{"compound": "Sc2Pt2O7", "space_group": "Fd-3m", "method": "r²SCAN", "mean linear thermal expansion coefficient at 300 K within the full quasi-harmonic approximation (r2SCAN) [ppm/°C]": 7.6, "percentage of the positive CTE contribution offset by negative-Grüneisen modes at 300 K (r2SCAN) [%]": 0.00}